1. hydroxylated monoclinic HfO2(-111), with 2.3 terminal OH and 2.3 bridging OH per nm², HfCl4 adsorbed on a full inhibitor layer of butanethiol (bound by BuSH + OH* → C4H9S* + H2O; 3.8 per nm²), 1.31 nm² cell: transition-state theory on HSE06-D3(BJ)//r2SCAN+rVV10 (remark: not checked against measurements; it binds more strongly between the inhibitors; rates may be too high at low temperature; with estimated vibrations) Arrhenius Ea for molecular desorption at 250 °C 1.24 eV, log10 of the molecular desorption rate constant in s⁻¹ at 150 °C 3.6, log10 of the molecular desorption rate constant in s⁻¹ at 250 °C 6.5, log10 of the molecular desorption rate constant in s⁻¹ at 350 °C 8.4
2. clean W(110) surface, tricarbonyl(trimethylenemethane)ruthenium adsorbed on a full inhibitor layer of butanethiol (bound by BuSH → C4H9S* + ½ H2; 6.1 per nm²), less one molecule per cell,, 1.48 nm² supercell: transition-state theory on optB88-vdW//r2SCAN+rVV10 (remark: not checked against measurements; the reference layer relaxed to a lower form; with estimated vibrations) Arrhenius Ea for molecular desorption at 250 °C 0.63 eV, log10 of the molecular desorption rate constant in s⁻¹ at 150 °C 10.1, log10 of the molecular desorption rate constant in s⁻¹ at 250 °C 11.5, log10 of the molecular desorption rate constant in s⁻¹ at 350 °C 12.5